## A15 Nb3Si (space group Pm-3n), Pt substituting for Nb, 1 in 24
r2SCAN meta-GGA results
N(E) within ~0.4 eV of E_F: 0.828 states/eV per atom